compound & symmetry & case & method & remark & result \\
\hline
InGaZnO$_4$ & #10 & Al–vacancy defect pair (AlZn–VIn), with its cations ordered, on the In site with 6 O neighbours at a mean 2.19 Å, net spin 2 μB at charge 0 and 1 μB at charge -1 & HISS & one charge is never the lowest (negative U); the same atoms are lower as another defect; the spin is unsure; such barriers missed their lab check, and real ones can be far lower & Marcus capture barrier (electron capture at charge 0) 0.23 eV; classical capture barrier from the configuration-coordinate curves (hole capture at charge -1) 0.00 eV; Marcus capture barrier (hole capture at charge -1) 0.00 eV \\
a-HfO$_2$/a-Al$_2$O$_3$ stack & - & O atom (bonded to 3 Al at 1.79 to 2.19 Å and 1 Hf at 2.34 Å; 2.4 Å from the defect's centre; 1.5 Å into the amorphous Al2O3 from the interface) at an O vacancy (charge +2; 0.3 Å into the amorphous Al2O3 from the interface) in a stack & PBEsol ΔSCF on HSE06 geometries & atoms' shifts narrowly missed their lab check; one small model of the interface; includes a wider rearrangement of the stack; atoms move off their sites; the defect has rebonded away from its first site & core-level O 1s binding-energy shift (relative to the mean line inside the amorphous Al2O3 without the defect) 0.72 eV; initial-state part of the O 1s shift (relative to the mean line inside the amorphous Al2O3 without the defect) 0.96 eV; final-state (screening) part of the O 1s shift (relative to the mean line inside the amorphous Al2O3 without the defect) -0.24 eV \\
sphalerite-type ZnO with Sc occupying 12.5% of the cation sublattice and compensating vacancies occupying 6.25% of it & - & stress-free, one quasi-random Zn39Sc6O48 cell & HSE06 on r2SCAN+rVV10 geometries & not checked against measurements & energy relative to the wurtzite phase 46.9 meV per formula unit \\
surface reaction CH$_3$CH$_2$I* → CH$_2$CH$_2$I* + H* on the (110) face of molybdenum with 1.1 preadsorbed C6H5CH3 per nm² & - & 1.75 nm² cell & harmonic transition-state theory on rev-vdW-DF2 & this method missed its lab check on clean surfaces' barriers; an adsorbed state may be short-lived; the path may rise further; only an estimate, as no saddle converged; further bonds break past the saddle & log10 of the backward rate constant in s⁻¹ (300 °C, per site at unit coverages) 12.3 \\
Ge-I & - & C–vacancy pair (CGe–VGe), at the measured lattice, charge -1, spin 1/2, about Cs symmetry, nucleus: Ge with 4 Ge at 2.44 to 2.48 Å, 3.55 Å from the atom with the most spin & r2SCAN on HSE06 geometries & sensitive to the k-mesh; the isotropic part lacks core polarization & isotropic ⁷³Ge hyperfine coupling a -13.7 MHz; axial ⁷³Ge hyperfine coupling b (A∥ = a + 2b) -2.70 MHz \\
two-atom system of uncharged Os and Ir in free space & - & lowest electronic state found, spin-unrestricted & scalar-relativistic LDA & unlike r2SCAN's & net number of unpaired spins (1.2 Å apart) 1; net number of unpaired spins (1.8 Å apart) 1 \\
gaseous WH2(CH3)4 & - & - & ωB97X-D3(BJ) & - & dipole moment 1.91 D \\
Ia-3 phase of In$_2$O$_3$ with tantalum incorporated at 1.56% of its indium sites (4.8×10²⁰ dopants per cm³) & - & periodic array of neutral dopants, site beside 6 O, at the undoped r2SCAN lattice, site symmetry 2, no spin-orbit coupling & r2SCAN & not checked against measurements; another form is close in energy, and other methods may prefer it & shift of the valence band edge on doping (aligned at the host's cores) -0.035 eV; spectral weight kept by the valence band edge 93 %; share of the valence band edge on Ta 0.0 %; shift of the conduction band edge on doping (aligned at the host's cores) -0.014 eV; spectral weight kept by the conduction band edge 99 %; share of the conduction band edge on Ta 0.4 % \\
Ti$_2$N & #136 & bound Br–vacancy pair, with the vacancy on the N site,, Br next to 6 Ti, including the vacancy's formation, Br taken from Br2 gas, removed N referred to the pure element & RPBE on rescaled r2SCAN geometries & not checked against measurements & solution energy (without zero-point energy) 6.20 eV; solution energy (with zero-point energy from r2SCAN) 6.24 eV \\
CF adsorbed on the clean m-ZrO$_2$($\bar{1}$11) surface & - & coverage 0.75 per nm², reacted: split into C (on O and Zr) and F (on Zr), 1 C-F bond opened & HSE06-D3//r2SCAN+rVV10 & not checked against measurements; other products may be lower & reactive adsorption energy from the gas (negative if exothermic) -3.88 eV \\
Ca-Hf co-doped wurtzite GaN with 16.7% Ca and 16.7% Hf on the cation sites & - & (0001) film at +2% biaxial strain, one quasi-random Ga32Ca8Hf8N48 cell, uniform polarization reversal through the layered hexagonal structure & r2SCAN & not checked against measurements & switching barrier 256.7 meV per formula unit; energy of the reversed state relative to the start, with the dopants left in place -0.9 meV per formula unit; spontaneous polarization (half the charge switched along c) 104.5 μC/cm² \\
bare Ru(0001) & - & band of the bend of SiH bonded to three Ru (mixed with the wag of H bonded to Ru and Si; antisymmetric stretch of H bonded to Ru and Si; the 3rd highest in wavenumber of 3 such; one mode per cell) at the reacting site before the step Cl* + SiH3* → SiH3Cl (earlier: SiH3Cl dissociates at its bond to Cl), 1.0 nm² cell & rev-vdW-DF2 & not checked against measurements & infrared intensity (per cell, field normal to the surface) 0.4 km/mol \\